Calculated properties

P63/mmc CuAlO2(11-20) on Pmc21 ScAlN2(100) [wurtzite (11-20)]
functional: r2SCAN+rVV10
work of separation: 2.44 J/m²
shortest distance across: 1.85 Å
interface dipole: 1.72 eV

film of Pbam Ru$_5$Si$_3$(110) on Pnma SrH$_2$(100)
functional: r2SCAN+rVV10
remark: this method failed a lab check: work of separation
work of separation: 2.27 J/m²

P63/mmc BaAgSb(0001) on P-3m1 Ge2Sb2Te5(0001)
functional: r2SCAN+rVV10
work of separation: 0.49 J/m²
shortest distance across: 3.31 Å
interface dipole: -2.55 eV

P63/mmc Ru(0001) on Immm Sr2PdO3(001)
functional: r2SCAN+rVV10
remark: this method failed a lab check: work of separation
work of separation: 0.93 J/m²

film of Pm$\bar{3}$m SrZrO$_3$(100) on F$\bar{4}$3m ZnS(110)
functional: r2SCAN+rVV10
work of separation: 0.79 J/m²
shortest distance across: 1.95 Å
interface dipole: -2.61 eV

film of Fd$\bar{3}$m Ge(111) on I$\bar{4}$2d SiO$_2$(001)
functional: r2SCAN+rVV10
work of separation: 1.33 J/m²
shortest distance across: 1.80 Å
interface dipole: -2.47 eV

film of P4/nmm LaCuOS(101) on R$\bar{3}$m CaGa$_2$As$_2$(10$\bar{1}$4)
functional: r2SCAN+rVV10
work of separation: 1.25 J/m²
shortest distance across: 1.95 Å
interface dipole: -0.08 eV

film of P4mm PbTiO$_3$(100) on F$\bar{4}$3m ScPtSb(100)
functional: r2SCAN+rVV10
work of separation: 1.42 J/m²
shortest distance across: 2.04 Å
interface dipole: -0.67 eV

film of Pm$\bar{3}$m NbO(100) on F$\bar{4}$3m Li$_2$AgSb(100)
functional: r2SCAN+rVV10
remark: this method failed a lab check: work of separation
work of separation: 1.94 J/m²

film of P6$_3$/mmc Tc(0001) on F$\bar{4}$3m VFeSb(110)
functional: r2SCAN+rVV10
remark: this method failed a lab check: work of separation
work of separation: 4.25 J/m²

film of Pm$\bar{3}$n V$_3$Sb(100) on P4$_2$/mnm SnO$_2$(100)
functional: r2SCAN+rVV10
remark: this method failed a lab check: work of separation
work of separation: 3.91 J/m²

film of Fm$\bar{3}$m Rh(110) on P4/mmm TaRu(101)
functional: r2SCAN+rVV10
work of separation: 5.29 J/m²
shortest distance across: 2.41 Å
contact potential: -0.15 eV